Computed values

At the r²SCAN+rVV10 level, MgIn₂Se₂I₂ [R3̄m, #166] shows a formation energy of -0.89 eV/atom.

At the r2SCAN meta-GGA level, NbON (niobium oxynitride) [Pca2₁, #29] shows a formation energy of -1.94 eV/atom.

According to r2SCAN meta-GGA, TiGe₇O₁₆ [Cmmm, #65] has a formation energy of -2.00 eV/atom.

According to r2SCAN meta-GGA, LiMn₃AsTe₃ [R3m, #160] has a formation energy of -0.47 eV/atom.

At the HSE06 hybrid DFT level, Si3B2C6 [R-3c] shows a formation energy of 0.32 eV/atom.

At the r2SCAN meta-GGA level, Ti₄B₂N₃ [P3̄m1, #164] shows a formation energy of -1.63 eV/atom.

According to r2SCAN meta-GGA, V₂CH [P3m1, #156] has a formation energy of -0.51 eV/atom.

According to r2SCAN meta-GGA, AcZn₂ [P6₃/mmc, #194] has a formation energy of -0.32 eV/atom.

According to DFT-LDA, Pd₃Se₄ [C2/m, #12] has a formation energy of -0.33 eV/atom.

At the DFT-LDA level, Mo₄C₃ [C2/m, #12] shows a formation energy of -0.09 eV/atom.

According to r2SCAN meta-GGA, LiYZnAs₂ [P3m1, #156] has a formation energy of -1.07 eV/atom.

According to HSE06 hybrid DFT, CaO₂ (calcium peroxide) [Pa3̄, #205] has a formation energy of -1.95 eV/atom. Measurements on CaO2 (C11, I4/mmm) find a formation enthalpy of -652.7 kJ/mol (298.15 K).

According to r2SCAN meta-GGA, MgSc₆O₃N₄ [R3, #146] has a formation energy of -2.60 eV/atom.

At the HSE06 hybrid DFT level, Li₂Zn₂InGaP₄ [P4̄m2, #115] shows a formation energy of -0.54 eV/atom.

According to r2SCAN meta-GGA, AgZn₂InSe₄ [Pmn2₁, #31] has a formation energy of -0.68 eV/atom.

At the r2SCAN meta-GGA level, Rb₂UWSb₂O₁₂ [C2/m, #12] shows a formation energy of -2.27 eV/atom.

According to HSE06 hybrid DFT, Ge₂TeSe [R3m, #160] has a formation energy of -0.10 eV/atom.

At the DFT-LDA level, YGe₃ [Cmcm, #63] shows a formation energy of -0.55 eV/atom.

At the r²SCAN+rVV10 level, HfRhBi [P6₃mc, #186] (ISPIN = 1) shows a formation energy of -0.50 eV/atom.

At the r2SCAN meta-GGA level, KCaHF2 [Pnma] shows a formation energy of -2.64 eV/atom.

At the HSE06 hybrid DFT level, B4As3P [P-43m] shows a formation energy of -0.19 eV/atom.

At the r2SCAN meta-GGA level, BeSi₂S [R3m, #160] shows a formation energy of -0.34 eV/atom.

At the r2SCAN meta-GGA level, MnCo₃ [Cmcm, #63] shows a formation energy of -0.11 eV/atom.

According to r²SCAN+rVV10, Mg2PdAgGeSb [I212121] has a formation energy of -0.34 eV/atom.

According to r2SCAN meta-GGA, NaSrMg [P3m1, #156] has a formation energy of -0.02 eV/atom.

At the r²SCAN+rVV10 level, NaMnHTe [P6̄m2, #187] shows a formation energy of -0.43 eV/atom.

According to r²SCAN+rVV10, MgBe3Te4 [P-43m] has a formation energy of -0.53 eV/atom.

According to r2SCAN meta-GGA, CaP (calcium monophosphide) [P6̄2m, #189] has a formation energy of -1.28 eV/atom.

At the r2SCAN meta-GGA level, TiCu2H3 [P4/nmm] shows a formation energy of -0.18 eV/atom.

According to r²SCAN+rVV10, MgHg4S5 [I-4m2] has a formation energy of -0.48 eV/atom.

According to r²SCAN+rVV10, NaBiCl₄ (sodium tetrachlorobismuthate) [P2₁2₁2, #18] has a formation energy of -1.53 eV/atom.

According to r2SCAN meta-GGA, WSi12As6 [R-3] has a formation energy of 0.27 eV/atom.